Simulation summary

Formula, Symmetry, Method, Result
Ba4NiO5, I4/m, r²SCAN, volume 19 Å³/atom
La₄Cu₂Te₃, #12, r²SCAN, formation enthalpy -1.3 eV/atom